Computed values

Q: What does DFT (LDA) give for BaRhCu2 (space group #166)?
A: The formation energy is -0.04 eV per atom.